Simulation summary

Formula	Space group	Functional	net magnetic moment μ [μB per atom]
Ca2AcUS6	R3	r²SCAN+rVV10	0.0
La5CoIn2	Pbam	r2SCAN meta-GGA	0.0
MgCoCl4·8H2O	P-1	r²SCAN+U+rVV10	0.0
Rb2CuCoBr6	P-1	r²SCAN+U+rVV10	0.2
RbHgZnF6	C2/m	r2SCAN meta-GGA	0.0
Co2Pd8Pt	C2/m	r2SCAN meta-GGA	0.6
Fe-1212 (Sr2YCu2FeO7)	Ima2	r²SCAN+U	0.0
TiMo	Amm2	r2SCAN meta-GGA	0.0
Ta2Ni3Si	R-3m	r2SCAN meta-GGA	0.5
CsNiI3	P63/mmc	r²SCAN+U+rVV10	0.0
Li3UNp3S8	R-3m	r2SCAN meta-GGA	0.9
EuPaN2	R-3m	r2SCAN meta-GGA	0.0
Fr2NaPuI6	Fm-3m	r²SCAN+U	0.5
Cs2LiGdI6	Fm-3m	r²SCAN+rVV10	0.7
VCl2F	C2/m	r²SCAN+U+rVV10	0.0
Cu3Ni3Se8	R-3m	r2SCAN meta-GGA	0.1